Computed values

Q: What does r²SCAN+rVV10 give for the reaction Br* + H* → HBr(g) (recombinative desorption) at two neighbouring atoms of a step's edge (Si-Br and Si-H) on otherwise H-covered 4H-SiC(000-1) with bilayer steps (2.62 nm² cell) (remark: the saddle may be that of another motion)?
A: The Bader net atomic charge on the reacting H atom, transition state is 0.13 e and the Bader net atomic charge on the reacting Br atom, transition state is -0.14 e.

Task: estimate the PBEsol on HSE06 geometries result for a Mg-for-Ga substitution in GaN (charge 0, spin 1/2, about C1 symmetry, nucleus: N with 4 Ga at 1.94 to 1.96 Å, 3.13 Å from the atom with the most spin, mean of 2 alike) (remark: may not be the lowest state of this charge; the cell is far too small for this state; not a gapped ground state in this method).
Answer: isotropic part of the nitrogen-14 hyperfine tensor 0.35 MHz, ¹⁴N anisotropic hyperfine constant b (A∥ = a + 2b) 0.84 MHz, ¹⁴N NQCC -0.08 MHz and spin density integrated over the atom's Voronoi cell 0.020 electrons

Q: What does LAK on r²SCAN geometries give for the O atom (of those within 4 Å) whose 1s level changes most at an O vacancy (charge +2) in a-InGaZnO (In:Ga:Zn = 2:1:3) (remark: such values missed their lab check; a learned potential made the glass; some sites include a lasting rearrangement of the glass)?
A: The unsigned ¹⁷O QCC (C_Q), avg. of 8 sites is 2.21 MHz, the lowest absolute value of C_Q(¹⁷O) across 8 sites is 1.29 MHz, the highest absolute value of C_Q(¹⁷O) across 8 sites is 4.26 MHz and the standard deviation (1σ) of the magnitude of the ¹⁷O quadrupolar coupling constant C_Q over 8 sites is 1.04 MHz.

Q: What does PBEsol on HSE06 geometries give for the model's 10 O atoms bonded to four Zn in the amorphous InGaZn4O7 in a stack of amorphous InGaZn₄O₇ capped with amorphous Al₂O₃ (remark: atoms' shifts narrowly missed their lab check; one small model of the interface)?
A: The mean initial-state O 1s BE shift vs. the mean line inside the a-InGaZn₄O₇ is 0.06 eV, the lowest initial-state contribution to the oxygen 1s chemical shift from the mean peak position inside the amorphous InGaZn₄O₇ is -0.66 eV and the highest initial-state O 1s binding energy shift with respect to the average inside the a-InGaZn₄O₇ is 0.86 eV.